| Compound | Space group | Theory | Result |
|---|---|---|---|
| C$_{12}$H$_{10}$Cu$_{2}$N$_{4}$O$_{8}$ | P2$_{1}$/c | r²SCAN+rVV10 | electrons per atom (filled shells, N 2p) 3.4; band centre from the valence band top (filled shells, N 2p) -5.39 eV; electrons per atom (filled shells, H 1s) 0.7; band centre from the valence band top (filled shells, H 1s) -6.35 eV |
| intermetallic NbNiRhIr | Pmmm | r²SCAN | electrons per atom (filled shells, Nb 4d) 4.1; band centre from the Fermi level (filled shells, Nb 4d) -3.67 eV; electrons per atom (filled shells, Ni 3d) 8.7; band centre from the Fermi level (filled shells, Ni 3d) -2.17 eV; electrons per atom (filled shells, Rh 4d) 8.2; band centre from the Fermi level (filled shells, Rh 4d) -3.25 eV |
| yttrium silver arsenide YAgAs$_{2}$ | Pnma | r²SCAN | electrons per atom (filled shells, Y 4d) 2.1; electrons per atom (filled shells, Ag 4d) 9.8; band centre from the Fermi level (filled shells, Ag 4d) -4.77 eV; electrons per atom (filled shells, As 4s) 1.6; band centre from the Fermi level (filled shells, As 4s) -10.86 eV; electrons per atom (filled shells, As 4p) 3.7 |
| nickel manganese telluride NiMn$_{2}$Te$_{2}$ | Ibam | r²SCAN+rVV10 | electrons per atom (filled shells, Te 5p) 4.8; band centre from the valence band top (filled shells, Te 5p) -4.34 eV |
| Y$_{3}$Ge$_{3}$Si$_{2}$ | P$\bar{6}$2m | r²SCAN | electrons per atom (filled shells, Si 3p) 2.8; band centre from the Fermi level (filled shells, Si 3p) -4.06 eV |
| yttrium aluminum boride YAl$_{2}$B$_{28}$ | P1 | r²SCAN | electrons per atom (filled shells, Y 4d) 1.8; band centre from the valence band top (filled shells, Y 4d) -5.28 eV; electrons per atom (filled shells, Al 3p) 1.3; band centre from the valence band top (filled shells, Al 3p) -8.33 eV; electrons per atom (filled shells, B 2p) 2.4; band centre from the valence band top (filled shells, B 2p) -5.89 eV |
| calcium palladium platinum arsenide Ca$_{2}$PdPt$_{3}$As$_{4}$ | P$\bar{4}$m2 | r²SCAN | electrons per atom (filled shells, As 4p) 3.7; band centre from the Fermi level (filled shells, As 4p) -4.23 eV |
| MgHfPt2 | Cmcm | r²SCAN | electrons per atom (filled shells, Hf 5d) 3.0; band centre from the Fermi level (filled shells, Hf 5d) -3.54 eV; electrons per atom (filled shells, Pt 5d) 9.1; band centre from the Fermi level (filled shells, Pt 5d) -3.83 eV |
| barium strontium titanium nitride BaSrTi$_{2}$N$_{4}$ | P4mm | r²SCAN | electrons per atom (filled shells, Ba 5p) 5.9; band centre from the valence band top (filled shells, Ba 5p) -11.72 eV; electrons per atom (filled shells, Ti 3d) 2.3; band centre from the valence band top (filled shells, Ti 3d) -2.56 eV; electrons per atom (filled shells, N 2p) 4.4; band centre from the valence band top (filled shells, N 2p) -2.03 eV |
| intermetallic Ca$_{2}$Mg$_{3}$Au$_{2}$Al | Cm | r²SCAN | electrons per atom (filled shells, Au 5d) 9.8; band centre from the Fermi level (filled shells, Au 5d) -5.24 eV; electrons per atom (filled shells, Al 3p) 3.2; band centre from the Fermi level (filled shells, Al 3p) -2.38 eV |
| indium molybdenum oxide InMoO$_{4}$ | P2$_{1}$/c | r²SCAN+U | electrons per atom (filled shells, O 2p) 4.9; band centre from the valence band top (filled shells, O 2p) -3.62 eV |
| PuSnCl5 | P21/m | r²SCAN+rVV10 | electrons per atom (filled shells, Pu 6d) 1.8; electrons per atom (filled shells, Pu 5f) 5.2; band centre from the valence band top (filled shells, Pu 5f) -0.65 eV; electrons per atom (filled shells, Sn 5s) 1.9; band centre from the valence band top (filled shells, Sn 5s) -5.20 eV; electrons per atom (filled shells, Sn 5p) 1.3 |
| intermetallic Ba$_{8}$Ag$_{2}$Sn | P1 | r²SCAN | electrons per atom (filled shells, Sn 5p) 4.3; band centre from the Fermi level (filled shells, Sn 5p) -1.16 eV |
| intermetallic Ti$_{3}$VGa$_{2}$ | Cmmm | r²SCAN | electrons per atom (filled shells, Ga 4p) 2.6; band centre from the Fermi level (filled shells, Ga 4p) -2.60 eV |
| C$_{20}$H$_{12}$F$_{4}$N$_{2}$ | P2$_{1}$/c | r²SCAN+rVV10 | electrons per atom (filled shells, C 2p) 2.7; band centre from the valence band top (filled shells, C 2p) -5.12 eV; electrons per atom (filled shells, H 1s) 0.7; band centre from the valence band top (filled shells, H 1s) -5.99 eV; electrons per atom (filled shells, N 2p) 3.5; band centre from the valence band top (filled shells, N 2p) -3.70 eV |
| tin telluride Sn$_{5}$Te$_{7}$ | P$\bar{3}$m1 | r²SCAN+rVV10 | electrons per atom (filled shells, Sn 5s) 1.7; band centre from the Fermi level (filled shells, Sn 5s) -6.76 eV; electrons per atom (filled shells, Sn 5p) 2.2; electrons per atom (filled shells, Te 5s) 1.8; band centre from the Fermi level (filled shells, Te 5s) -11.25 eV; electrons per atom (filled shells, Te 5p) 4.2 |
| TlYCu2F8 | I422 | r²SCAN+U | electrons per atom (filled shells, Tl 6s) 1.9; band centre from the valence band top (filled shells, Tl 6s) -1.42 eV; electrons per atom (filled shells, Tl 6p) 0.4; band centre from the valence band top (filled shells, Tl 6p) -3.52 eV; electrons per atom (filled shells, Y 4d) 0.9; band centre from the valence band top (filled shells, Y 4d) -4.11 eV |
| lithium yttrium iridium oxide LiY$_{2}$IrO$_{6}$ | P2$_{1}$/c | r²SCAN | electrons per atom (filled shells, Y 4d) 1.2; band centre from the valence band top (filled shells, Y 4d) -4.08 eV; electrons per atom (filled shells, Ir 5d) 6.4; band centre from the valence band top (filled shells, Ir 5d) -4.60 eV; electrons per atom (filled shells, O 2p) 4.9; band centre from the valence band top (filled shells, O 2p) -3.56 eV |
| ordered Cs$_{0.5}$Rb$_{0.5}$Po$_{2}$ | P4/mmm | r²SCAN+rVV10 | electrons per atom (filled shells, Cs 5p) 6.0; band centre from the Fermi level (filled shells, Cs 5p) -9.40 eV; electrons per atom (filled shells, Rb 4p) 6.0; band centre from the Fermi level (filled shells, Rb 4p) -11.82 eV; electrons per atom (filled shells, Po 6p) 4.4; band centre from the Fermi level (filled shells, Po 6p) -2.30 eV |
| Ni$_{3}$MnP$_{4}$O$_{16}$ | Pm | r²SCAN+U | electrons per atom (filled shells, Ni 3d) 8.1; band centre from the Fermi level (filled shells, Ni 3d) -3.13 eV; electrons per atom (filled shells, Mn 3d) 4.8; band centre from the Fermi level (filled shells, Mn 3d) -4.65 eV; electrons per atom (filled shells, P 3p) 1.0; band centre from the Fermi level (filled shells, P 3p) -5.59 eV |
| intermetallic Ni$_{12}$AlSn$_{3}$ | P4/mmm | r²SCAN | electrons per atom (filled shells, Ni 3d) 8.9; band centre from the Fermi level (filled shells, Ni 3d) -1.82 eV; electrons per atom (filled shells, Al 3p) 2.4; band centre from the Fermi level (filled shells, Al 3p) -4.25 eV; electrons per atom (filled shells, Sn 5s) 1.5; band centre from the Fermi level (filled shells, Sn 5s) -8.48 eV |
| scandium silicide ScSi$_{3}$ | Cmcm | r²SCAN | electrons per atom (filled shells, Sc 3d) 2.1; band centre from the Fermi level (filled shells, Sc 3d) -2.22 eV; electrons per atom (filled shells, Si 3p) 2.8; band centre from the Fermi level (filled shells, Si 3p) -3.58 eV |
| FeRu$_{2}$(CO)$_{6}$Cl$_{6}$·8H$_{2}$O | P$\bar{1}$ | r²SCAN+U+rVV10 | electrons per atom (filled shells, Fe 3d) 6.2; band centre from the valence band top (filled shells, Fe 3d) -3.01 eV; electrons per atom (filled shells, Ru 4d) 6.8; band centre from the valence band top (filled shells, Ru 4d) -4.40 eV; electrons per atom (filled shells, H 1s) 0.4; band centre from the valence band top (filled shells, H 1s) -8.70 eV |
| Sc2FeGe2 | C2/m | r²SCAN | electrons per atom (filled shells, Ge 4p) 3.3; band centre from the Fermi level (filled shells, Ge 4p) -3.16 eV |